DFT results

formula  space group  system  functional  remark  result
LiIrSe2  R-3m  -  MACE-MPA-0 (machine-learned potential)  without LO-TO splitting  highest zone-center phonon frequency 204 cm-1
SbLaO3  R3m  -  DFT (r2SCAN)  -  shear modulus (Hill average) 15.00 GPa; Young's modulus (Hill average) 41.05 GPa; highest zone-centre vibration of the computed cell 713.3 cm⁻¹; Poisson's ratio (Hill average) 0.368; longitudinal speed of sound in a polycrystal 3.797 km/s; transverse speed of sound in a polycrystal 1.736 km/s
Ba2Bi2O2Se3  C2/m  -  DFT (PBEsol)  -  shear modulus (Hill average) 23.37 GPa; Young's modulus (Hill average) 59.18 GPa; Poisson's ratio (Hill average) 0.266; longitudinal speed of sound in a polycrystal 3.268 km/s; transverse speed of sound in a polycrystal 1.845 km/s
Lu2CuAl3  Cm  -  hybrid DFT (HSE06)  -  calculated band gap 0.0 eV
BeZn3Se3Te  Pmm2  -  r²SCAN+rVV10  doubtful: it includes the strain energy of another functional's geometry  formation energy -0.7 eV/atom
BaAgAsO4  Cmcm  -  DFT-LDA  -  calculated smallest direct gap 2.083 eV
AgY2ScC  P4/mmm  -  DFT (PBEsol)  -  formation energy -0.3 eV/atom
Hf2S3Te  P3m1  -  rVV10  -  elastic constant C33 42.64 GPa; elastic constant C44 9.76 GPa; Poisson's ratio (Hill average) 0.245
MnGa2  P4/mmm  -  rSCAN  -  density of states within about 0.2 eV of the Fermi level 0.390 states/eV per atom; mean Fermi velocity 6.127 10⁵ m/s; spin polarisation near the Fermi level -7.01 %; largest spin moment on one atom 2.395 μB
BaSrCaFeO5  Imm2  -  DFT (r2SCAN)  -  formation energy -2.6 eV/atom
CuNi2InSb  P3m1  -  r²SCAN+rVV10  -  volume 16 Å³/atom
BaSrCa2Sn2  Pmn21  -  hybrid DFT (HSE06)  -  volume 37 Å³/atom
Cs2MgCdBr6  Fm-3m  -  hybrid DFT (HSE06)  -  formation energy -1.6 eV/atom
Cs2K2Mg4Bi3Sb  I4mm  -  r²SCANh  -  calculated band gap 1.3 eV
AgPbSeF  P4/nmm  -1% biaxial strain in the (001) plane  CHGNet 0.3.0 (machine-learned potential)  -  energy relative to the unstrained cell 0.693 meV/atom; mean in-plane stress, positive in tension -0.505 GPa
AgCdVSO3  P1  -  DFT (r2SCAN)  -  formation energy -1.5 eV/atom